Computed values

La2NiCdSb4 [#115]
functional: DFT-r2SCAN
density of states within about 0.4 eV of the Fermi level: 0.449 states/eV per atom

infinite-layer SrCuO2 [#123], Ca_Sr defect, 1/8 substitution
functional: SOGGA
density of states within about 0.4 eV of the Fermi level: 0.210 states/eV per atom

Pt3ZnPbSb [Amm2]
functional: vdW-DF2
density of states within about 0.4 eV of the Fermi level: 0.443 states/eV per atom

LaRuIn [#157], La_Ru^× defect (next to 3 In and 6 La), 27 atoms per supercell
functional: DFT-PBEsol
density of states within about 0.4 eV of the Fermi level: 0.752 states/eV per atom

Ti2IrAl3 [#194], Co_Ir defect, 1/6 substitution
functional: DFT-HSE06
density of states within about 0.4 eV of the Fermi level: 0.381 states/eV per atom
spin polarisation near the Fermi level: 18.65 %
net spin moment of the cell: 15.79 μB
largest spin moment on one atom: 1.608 μB

Sr2YS3 [#164], Xe_i^× defect, 24 atoms per supercell
functional: r2SCAN+SOC
density of states within about 0.4 eV of the Fermi level: 0.242 states/eV per atom

Mg3RuPd2In2Ge [Amm2]
functional: SOGGA
density of states within about 0.4 eV of the Fermi level: 0.392 states/eV per atom
energy of mixing from Mg3RuPd2Ge3 and Mg3RuPd2In3 in the P-62m structure: -12.08 meV/atom

Zr4NbC5 [#166], N_C defect (site 1 of 3), N doping level: 20%
functional: WC
density of states within about 0.4 eV of the Fermi level: 0.256 states/eV per atom